Computed values

Within PBEsol at r2SCAN's lattice, the Na-Al pair (Na_{Zn}–Al_{Zn}) in wurtzite ZnO (charge 0, C1 symmetry, local vibrational mode: the highest of 7, mainly a stretch of O-Al) (remark: its lab check passed, but had no case like this) is found to have a vibrational frequency in the harmonic approximation of 739 cm-1.

Within r2SCAN+rVV10, a gain peak (mostly the antisymmetric deformation of CH3 bonded to Si) in the infrared difference spectrum (after less before, reacting groups only, field normal to the surface, 20 cm-1 line width) of the step O-H* + SiMe3(OEt) → O-SiMe2(OEt)* + CH4 on a-SiO₂ with 4.1 surface OH sites per nm² (cell area 1.5 nm²) (remark: such values missed their lab check in r2SCAN+rVV10; one small patch, and a learned potential made the glass; the product may have lower forms) is found to have a vibrational frequency in the harmonic approximation of 1444 cm-1.

Within r2SCAN+rVV10, a gain peak (mostly the umbrella of CH3 bonded to two Ru) in the infrared difference spectrum (after less before, reacting groups only, field normal to the surface, 20 cm-1 line width) of the step AlMe3 → AlMe2* + Me* on bare Ru(0001) surface (cell area 1.0 nm²) (remark: such values missed their lab check in r2SCAN+rVV10; the product may have lower forms) is found to have a vibrational frequency in the harmonic approximation of 1336 cm-1.

Within r2SCAN+rVV10, a gain peak (mostly the O-H stretch of weakly hydrogen-bonded OH bonded to Ge and Hf) in the infrared difference spectrum (after less before, reacting groups only, field normal to the surface, 20 cm-1 line width) of the step O-H* + HfCl4 → O-HfCl3* + HCl on dimerized Ge(100)-(2×1) slab with one Ge–OH and one Ge–H bond per dimer (all Ge–OH on the same side of the row) (cell area 1.3 nm²) (remark: the product may have lower forms) is found to have a vibrational frequency in the harmonic approximation of 3634 cm-1.

Within rev-vdW-DF2, the band of the Mo-O stretch of O bonded to Mo (the higher in wavenumber of 2 such; one mode per cell) at the reacting site after the step O-H* + MoOCl4 → O-MoOCl3* + HCl on HfO₂(-111) (monoclinic, hydroxylated, terminal OH 2.3/nm², bridging OH 2.3/nm²) (cell area 1.3 nm²) (remark: such values missed their lab check in r2SCAN+rVV10; other bonds also changed, which the equation doesn't show; the product may have lower forms) is found to have a vibrational frequency in the harmonic approximation of 982 cm-1.

The band of the Al-Cl stretch of Cl bonded to Al (one mode per cell) at the reacting site after the step AlCl3 → AlCl2* + Cl* on bare Rh(111) surface (cell area 1.0 nm²) was studied in rev-vdW-DF2 (remark: such values missed their lab check in r2SCAN+rVV10; the product may have lower forms), where its vibrational frequency in the harmonic approximation equals 537 cm-1.

Within r2SCAN meta-GGA, the N-Ge pair (N_{O}–Ge_{Y}) in cubic Y₂O₃ (Ia-3) (charge -2, C1 symmetry, local vibrational mode: the only one, mainly a stretch of Ge-N) (remark: its lab check passed, but had no case like this) is found to have a vibrational frequency in the harmonic approximation of 701 cm-1 and a harmonic wavenumber after ¹⁴N → ¹⁵N isotopic substitution at the defect N atom of 682 cm-1.

The band of the Al-O stretch of O bonded to Al, Ga and In (mixed with the In-O stretch of O bonded to Al, Ga and In; the lower in wavenumber of 2 such; one mode per cell) at the reacting site after the step O-H* + O-AlMe2* → (O)2AlMe* + CH4 (earlier: AlMe3 monomer binds at O-H and loses Me as CH4) on a-InGaZnO₄ with 6.9 surface OH sites per nm² (cell area 1.2 nm²) was studied in r2SCAN+rVV10 (remark: such values missed their lab check in r2SCAN+rVV10; one small patch, and a learned potential made the glass; noisy force constants; the product may have lower forms), where its vibrational frequency in the harmonic approximation equals 573 cm-1 and its harmonic wavenumber with deuterium substituted for hydrogen equals 564 cm-1.

The band of the Si-H stretch of SiH bonded to two Si and Sn (one mode per cell) at the reacting site after the step H* + H* → H2(g) (at neighbouring atoms of two dimers in one row (Si-H and Sn-H)) on (2×1) phase of H-covered Si(001) (cell area 2.4 nm²) was studied in rev-vdW-DF2 (remark: the product may have lower forms), where its vibrational frequency in the harmonic approximation equals 2054 cm-1.

Within r2SCAN meta-GGA, the Si-Be pair (Si_{In}–Be_{Ga}) in CuAu-type GaInAs₂ (In and Ga in alternate (001) planes (the real alloy is mostly random), charge 0, C1 symmetry, local vibrational mode: the highest of 6) is found to have a vibrational frequency in the harmonic approximation of 452 cm-1 and a harmonic frequency calculated in the 64-atom host supercell with one k-point of 462 cm-1.

Within rev-vdW-DF2, the band of the bend of OH bonded to two Zr (the 2nd highest in wavenumber of 4 such; 4 modes per cell) on hydroxylated monoclinic ZrO2(001), with 7.5 bridging OH per nm² (1.1 nm² cell) (remark: such values missed their lab check in r2SCAN+rVV10) is found to have an intensity-weighted band center in the harmonic approximation of 672 cm-1.

The Ga-C pair (Ga_{In}–C_{O}) in bixbyite In₂O₃ (Ia-3) (charge +4, C1 symmetry, further mode above the host's phonon bands: the 4th highest of 5 calculated, largest on an O with 4 In as neighbours) was studied in r2SCAN meta-GGA (remark: the defect has a further local mode, which wasn't calculated), where its vibrational frequency in the harmonic approximation equals 652 cm-1.